NbWS$_5$ [Pm, no. 6] was studied in r2SCAN+rVV10, where its formation enthalpy equals -0.92 eV atom⁻¹. Within r2SCAN+U, brucite-type Mn(OH)$_2$ is found to have a mass density of 3.29 g/cm^3 and a decomposition energy ΔE$_d$ (compound minus competing phases) of -26 meV/atom. In experiments on it, the density is 3258 kg/m³ (trigonal, 286 K). Within r2SCAN+rVV10, Rh3SbTe5 [Pnma] is found to have a formation enthalpy of -0.50 eV atom⁻¹. Within r2SCAN, BaTeO$_2$(SO$_4$) [P$\bar{4}$2$_1$m, no. 113] is found to have a net magnetic moment μ of 0.00 μB per atom. Within r2SCAN, Li$_3$PO$_4$ [Pnma, no. 62] is found to have a bulk modulus B of 77 GPa. the (112) Fe$_2$MnAl surface [I4/mmm, no. 139] was studied in r2SCAN, where its WF equals 4.65 eV. InCrBr7 [P-1] was studied in r2SCAN+U+rVV10 (remark: the magnetic order is undecided), where its maximum magnetic moment on an individual atom equals 2.95 μB, its μ$_{0M}$ equals 0.13 T and its min(E$_{non}$-FM) − E$_{FM}$ equals 0.0 meV per magnetic atom. Within HSE06+D3, AgVO$_2$(NO$_3$) [P2$_1$/m, no. 11] (remark: the magnetic order is undecided) is found to have a net magnetic moment μ of 0.12 μB per atom. Within r2SCAN, AlCeBO5 [P2_1/c, monoclinic] is found to have a calculated smallest valence-to-conduction band separation at the same k-point of 1.81 eV. Within r2SCAN, CaAl$_2$TaS$_6$ [P2$_1$, no. 4] is found to have a maximum magnetic moment on an individual atom of 0.35 μB, a μ$_{0M}$ of 0.00 T and a min(E$_{non}$-FM) − E$_{FM}$ of -26 meV per magnetic atom. YCuOSe [P4/nmm, no. 129] was studied in r2SCAN, where its G equals 39 GPa and its modulus of elasticity equals 103 GPa. Mn2TaO6 [P42nm] was studied in r2SCAN, where its G equals 87 GPa and its modulus of elasticity equals 230 GPa.